formula  space group  system  functional  result  measured
GeHf5N8  Pm, #6  -  GGA-PBE  calculated widest band gap in the vicinity of the Fermi level 1.383 eV; calculated gap between the highest occupied and lowest unoccupied levels 1.383 eV  -
AlBNSb(11-20) surface  P3m1, #156  5.1 Å film  r²SCAN  valence band maximum below the vacuum level 4.6 eV  -
ordered W1.5Mo0.5CrN3  R3, #146  -  GGA-PBEsol  density of electronic states g(E) within roughly 0.4 eV on either side of the Fermi level 0.620 states/eV per atom  -
beryllium fluoride (BeF2)  P6222, #180  (10-11) surface plane, 10.0 Å film  r²SCAN  mean nearest-neighbor separation 1.501 Å; film thickness t from the outermost nuclear positions 8.358 Å; minimum nearest-neighbour distance 1.426 Å  -
ordered Ga0.2Al0.8Sb  Cm, #8  -  r²SCAN  calculated widest band gap in the vicinity of the Fermi level 1.313 eV; calculated gap between the highest occupied and lowest unoccupied levels 1.313 eV  Ga0.2Al0.8Sb (alloy, F-43m): band gap = 1.49 eV (300 K, cast ingot, p-type 8.6e17 to 2.8e18 cm-3, optical)
HfSnS4  C2/m, #12  -  rev-vdW-DF2  volume 23 Å^3/atom  -
HfZrMo2Si2  Pmc21  neutral Hf vacancy, 24-atom cell, from the pure elements  GGA-PBEsol  defect formation energy 4.2 eV  -
ordered W0.75Mo0.25O3  P4mm, #99  neutral W vacancy (VW) (site 2 of 3), 32-atom cell, from the pure elements  GGA-PBEsol  defect formation energy 19.1 eV  -